GaAl2Sb3 [#9], (010) surface, t_film = 13.0 Å by r2SCAN+D4 → EA 4.09 eV
SnTeS4 [#12], nanosheet, thickness of 2 layers by rVV10 → EA 5.48 eV
CdSbI [#11], nanosheet, thickness of 2 layers by TASK → EA 4.55 eV
RbMgSb [#129], (100) surface, t_film = 7.3 Å by TM → EA 2.76 eV
AuAsTe4 [C2/m], (010) surface, 6.3 Å film by BLYP → EA 4.53 eV
beta-TaNO [#14], (110) surface, t_film = 3.5 Å by DFT-LDA → EA 4.22 eV
Y4N2Te3 [#12], (010) surface, t_film = 8.1 Å by HSE06 hybrid DFT → EA 2.67 eV
SrNiF6 [#166], (11-20) surface, t_film = 10.7 Å by HSE06 hybrid DFT → EA 7.06 eV
BaTiV2O8 [#164], (10-10) surface, t_film = 9.5 Å by r2SCAN+D3(BJ) → EA 4.84 eV
InSiS3 [#162], nanosheet, 1L nanosheet by HSE06+D3 → EA 3.98 eV
MgZnO2 [Pna21], (100) surface, 14.1 Å film by HSE06 hybrid DFT → EA 2.98 eV
YAgSe2 [#164], (11-20) surface, t_film = 16.1 Å by HISS → EA 3.42 eV